FrAsH (C2/m) was studied in HSE06, where its calculated least direct gap equals 1.36 eV, its calculated band gap with spin-orbit coupling equals 1.04 eV and its calculated least direct gap with spin-orbit coupling equals 1.37 eV. Within r2SCAN, InTi₂HfN (P4/mmm) is found to have a mean Bader basin volume (Hf) of 15.4 Å³, a mean Bader basin volume (Ti) of 12.1 Å³, a mean Bader basin volume (In) of 26.9 Å³ and a mean Bader basin volume (N) of 12.1 Å³. Within HSE06, RuScLaO₆ (P312) is found to have a calculated band gap of 0.39 eV. Zn₄ScSr₃ (P4/mmm) was studied in r2SCAN, where its formation energy equals -0.18 eV/atom. Within HSE06, Eu₂BN₂I (P2₁/m) is found to have a calculated least direct gap of 1.97 eV. 2H-TaLiSe₂ was studied in r2SCAN shifted to the HSE06 gap, where its refractive index at 589 nm (across c) equals 4.85 and its refractive index at 589 nm (along c) equals 3.33. Ti₂HgI₆ (C2/m) was studied in r2SCAN+U+rVV10, where its energy above hull equals 84 meV/atom, its density equals 4.64 g/cm³ and its formation energy with spin-orbit coupling equals -0.724 eV/atom. Within r2SCAN, Al₂GaZnCu₅ (Cmc2₁) is found to have a formation energy of -0.08 eV/atom. CeLaBr₆ (Amm2) was studied in r2SCAN+rVV10 shifted to the HSE06 gap, where its refractive index at 589 nm (along a) equals 1.92, its refractive index at 589 nm (along b) equals 1.96 and its refractive index at 589 nm (along c) equals 1.88. Ga₂Zn₂Ca₂Ba (R3̄m) was studied in r2SCAN, where its nearest neighbours (Zn–Ga) equals 2.65 Å, its nearest neighbours (Ca–Ga) equals 3.01 Å and its nearest neighbours (Ba–Zn) equals 3.61 Å. Ruthenium-99 Mössbauer spectra of RuEu₂LiO₆ (P2₁/c) was studied in r2SCAN, where its isomer shift against Ru metal (Ru) equals 0.11 mm/s, its quadrupole coupling (Ru) equals -0.17 mm/s, its field gradient Vzz (Ru) equals -2.20 ×10²¹ V/m² and its field gradient's asymmetry (Ru) equals 0.86. RhY₆Te₂ (P6̄2m) was studied in r2SCAN+rVV10, where its states at the Fermi level equals 0.78 per eV per atom.